[DFT-PBEsol] Ir6Sc2B (space group No. 225), (111) slab, 18.4 Å film: density of states within about 0.2 eV of the Fermi level = 0.672 states/eV per atom
[optB88-vdW] Pd5Zn4Al (space group P4/mmm), (110) surface, 6.6 Å film: density of states within about 0.2 eV of the Fermi level = 0.380 states/eV per atom
[DFT-PBEsol] AlGa2Ru3 (space group No. 65), (010) slab, 12.7 Å film: density of states within about 0.2 eV of the Fermi level = 1.015 states/eV per atom
[DFT-r2SCAN] TaTiSi, (100)-oriented film, about 11 Å thick (on the ordered crystal's own axes), with Zr for the outermost Ti: density of states within about 0.2 eV of the Fermi level = 0.755 states/eV per atom
[DFT-r2SCAN] IrTa (space group No. 141), (101) slab, 10.6 Å film: density of states within about 0.2 eV of the Fermi level = 0.720 states/eV per atom
[DFT-r2SCAN] VTaNbC3 (space group I4mm): density of states within about 0.2 eV of the Fermi level = 0.393 states/eV per atom
[DFT-r2SCAN] CoScC2 (space group No. 129), (100) slab, 8.3 Å film: density of states within about 0.2 eV of the Fermi level = 0.287 states/eV per atom
[HSEsol] NiPt3Fe2 (space group No. 123), (110) slab, 7.6 Å film (remark: doubtful: the run may have ended in a false, metastable or unconverged electronic or spin state): density of states within about 0.2 eV of the Fermi level = 0.330 states/eV per atom, spin polarisation near the Fermi level = -29.05 %, largest spin moment on one atom = 3.624 μB
[DFT-r2SCAN] Al2Rh3Mo (space group No. 123): density of states within about 0.2 eV of the Fermi level = 0.348 states/eV per atom
[TM] AlAgSr2 (space group No. 11), (010) slab, 9.3 Å film: density of states within about 0.2 eV of the Fermi level = 0.807 states/eV per atom
[vdW-DF2] Zr3RhNi2Ga3 (space group P-62m): density of states within about 0.2 eV of the Fermi level = 0.599 states/eV per atom
[DFT-r2SCAN] Ti4CoBi2 (space group I4/mcm), (101) surface, 8.7 Å film: density of states within about 0.2 eV of the Fermi level = 1.017 states/eV per atom